Simulation summary

Compound & Space group & Case & Functional & Remark & Result \\
\hline
(100)-oriented CdS$_{3}$Zn$_{2}$ surface & I$\bar{4}$m2 & t$_{film}$ = 3.9 Å & HSE06@PBE & - & calculated smallest direct gap 3.376 eV \\
(110)-oriented B1 BaTe surface & - & t$_{film}$ = 17.5 Å & GGA-PBE & - & mean distance to the nearest neighbour 3.472 Å; distance between the film's outermost nuclei 15.01 Å; shortest distance between two atoms 3.396 Å \\
MnS & R$\bar{3}$m & antimony substitutional on sulfur (Sb$_{\mathrm{S}}$), 1 out of 14 & GGA-PBE & doubtful & net spin moment of the cell 0.002 μB; largest spin moment on one atom 4.078 μB \\
ordered Cs$_{0.25}$Rb$_{0.75}$H & Pm$\bar{3}$m & neutral hydrogen self-interstitial (H$_{\mathrm{i}}$), supercell of 32 atoms & PBE0@PBE & - & calculated widest gap near the Fermi level 2.276 eV; calculated gap between filled and empty levels 1.291 eV; net spin moment of the cell 1.001 μB; largest spin moment on one atom 0.029 μB \\
(110)-oriented NaCl-type CaSe surface & - & t$_{film}$ = 10.4 Å & PET-MAD-S 1.6 (machine-learned potential) & - & surface energy 0.92 J/m2 \\
anti-CdI2-type CTa$_{2}$ & - & - & LDA & - & density of states within about 0.4 eV of the Fermi level 0.281 states/eV per atom \\
(001)-oriented Cu$_{2}$Ti surface & Cmcm & t$_{film}$ = 6.5 Å & LDA & - & density of states within about 0.2 eV of the Fermi level 0.892 states/eV per atom \\
Pd$_{2}$Si & P31m & - & GGA-PBEsol & - & lattice constant a 6.471 Å; lattice constant c 3.445 Å \\
tetragonal perovskite O$_{3}$PbTi & - & tantalum substitutional on titanium (Ta$_{\mathrm{Ti}}$), doped with 16.7% tantalum & GGA-PBE & doubtful & net spin moment of the cell 0.258 μB; largest spin moment on one atom 0.067 μB \\
(001)-oriented BaN$_{2}$Si surface & Cmce & t$_{film}$ = 3.8 Å & GGA-PBE & - & electron affinity 1.48 eV \\
OPb & P4/nmm & nanosheet, N = 4 layers & r²SCAN+rVV10 & - & electron affinity 2.61 eV \\
Cd2TeS & P4/mmm & - & r²SCAN & - & density of states within about 0.4 eV of the Fermi level 0.153 states/eV per atom; energy of mixing from CdTe and CdS in the Fm-3m structure 98.30 meV/atom \\
ordered Sn$_{0.2}$Si$_{0.8}$C & R3m & neutral carbon on the silicon site (C$_{\mathrm{Si}}$) (site 3 of 4), pure-element reservoirs, 40-atom supercell & MACE-MPA-0 (machine-learned potential) & - & formation energy 4.16 eV \\
ordered Mg$_{0.5}$Cd$_{0.5}$SnO$_{3}$ & R3 & - & LDA & - & calculated widest gap near the Fermi level 1.353 eV; calculated gap between filled and empty levels 1.353 eV \\
BN & F-43m & (110) surface, 15.3 Å film & r²SCAN+rVV10 & - & ionization potential 6.95 eV \\
Li4Au2SiSn & R3m & neutral Sn vacancy, 32-atom cell, from the pure elements & AM05 & doubtful: it includes the strain energy of another functional's geometry & formation energy 1.32 eV \\